DFT results

At the r²SCAN+rVV10 level, the etch step (*O)2SiF(OH) + HF(g) → (*O)SiF2(OH) + *OH (HF breaking the Si-O back bond) on OH-terminated α-quartz SiO2(0001) (9.7 geminal silanols/nm²) (1.44 nm² surface cell) shows a Bader charge of the reacting O atom at the transition state of -1.57 e, a Bader charge of the reacting Si atom at the transition state of 3.36 e, a Bader charge of the reacting F atom at the transition state of -0.81 e and a Bader charge of the reacting H atom at the transition state of 0.67 e.